r2SCAN + T-matrix and Boltzmann transport gives phosphorus vacancies in zinc-blende AlP (space group F4̄3m, #216) (N_defect = 1e20 cm^-3, charge state +1, free-carrier scattering omitted) (remark: this method missed its lab check on dopants that give free carriers; the defect's scattering is probably a little low; a lower structure may have been missed; this charge state may not be the stable one; rough, as an atom is too loosely held to be harmonic) an average phonon-defect scattering rate at 1 THz of 1.1 ns⁻¹, an average phonon-defect scattering rate at 1.5 THz of 12 ns⁻¹, an average phonon-defect scattering rate at 2 THz of 350 ns⁻¹, an average phonon-defect scattering rate at 3 THz of 58 ns⁻¹, an average phonon-defect scattering rate at 4 THz of 90 ns⁻¹ and an average phonon-defect scattering rate at 6 THz of 130 ns⁻¹.